Simulation summary

* gallium(III) nitride, Ca_Ga-Zn_Ga pair, charge -1, spin 1/2, about Cs symmetry, nucleus: N with 4 Ga at 1.93 to 1.96 Å, 2.9 Å from the atom with the most spin, mean of 2 alike: r2SCAN on HSE06 geometries (remark: in a test radical the isotropic part was over 25% off the all-electron value) isotropic hyperfine parameter A_iso of ¹⁴N 3.91 MHz, ¹⁴N anisotropic hyperfine constant b (A∥ = a + 2b) 2.54 MHz